First-principles data

Formula; Symmetry; System; Functional; Remark; Formation-energy difference E_f(off-centre S on vacant Al site) − E_f(this configuration), Al-rich limit [eV]; Formation-energy difference E_f(off-centre S on vacant Cu site) − E_f(this configuration), Al-rich limit [eV]
tetragonal copper dialuminide (CuAl2); No. 140; sulfur interstitial defect, θ phase structure, 96-site supercell; DFT (r2SCAN); "not checked against measurements; the lone S has another site of nearly the same energy"; 0.04; 0.75